DFT results

* second transition state in the aqueous cleavage of the Si-As bond of SiH2(OH)-AsH2 (a cluster model of arsenic-doped silicon) by water (helped by H3PO4), 3 further explicit waters, etchant at 1 mol/L, direct path with no adduct; at this point: Si-O forms, Si-As breaks and H transfer: ωB97M-V/SMD//B3LYP-D4 Si(central)–As(leaving) Wiberg index 0.77, intrinsic atomic orbital partial charge on the central silicon atom 1.07 e, leaving As atom charge (IAO) 0.45 e, bond order (Wiberg) of the nascent Si–O bond 0.04
* first intermediate in the aqueous cleavage of the Si-As bond of SiF3-AsH2 (a cluster model of arsenic-doped silicon) by water, 3 further explicit waters, in pure water, associative path; at this point: adduct: ωB97M-V/SMD//B3LYP-D4 Si(central)–As(leaving) Wiberg index 0.91, intrinsic atomic orbital partial charge on the central silicon atom 1.72 e, leaving As atom charge (IAO) -0.13 e, bond order (Wiberg) of the new Si–O linkage 0.57